crystal; space group; system; functional; remark; result
AgVF6; No. 132; neutral vanadium on the silver site, 32-atom cell; r2SCAN meta-GGA; -; net spin moment of the cell 4 μB
Rh3Sn; No. 194; (10-10) slab, 14.5 Å film; DFT-LDA; -; work function 4.93 eV
CaScCuSe3; No. 11; -; DFT (PBEsol); -; "calculated widest gap near the Fermi level 0.281 eV; calculated gap between filled and empty levels 0.281 eV"
TiIrGe; Pnma; -; HSE06 hybrid DFT; doubtful: it includes the strain energy of another functional's geometry; formation energy -0.85 eV per atom
TaV2Ga; No. 123; -; DFT-LDA; -; density of states within about 0.4 eV of the Fermi level 0.867 states/eV per atom
ZrTa2Nb3; P4/mmm; -; DFT (PBEsol); -; volume 18.3 Å³ per atom
TiNbSi4; F222; (110) surface, 8.3 Å film; rev-vdW-DF2; -; work function 4.44 eV
Rb3NbSeSTe2; Cm; -; HISS; -; bulk modulus 13 GPa